Calculated properties

compound	theory	remark	ΔE (surface-bond-breaking vs lowest-energy intact configuration) [eV]
a 4-atom W cluster on monolayer MoTe2	r²SCAN+rVV10	this method missed its lab check; reactions weren't searched for, so a lower one may exist	-9.77
6-atom titanium cluster supported on clean CoSi₂(111) with Si-Co-Si trilayer termination	r²SCAN+rVV10	this method missed its lab check; reactions weren't searched for, so a lower one may exist	-0.38
niobium cluster containing 5 atoms on alpha-cristobalite SiO₂(101), single silanol density 4.9 per nm²	r²SCAN+rVV10	this method missed its lab check; reactions weren't searched for, so a lower one may exist	-4.13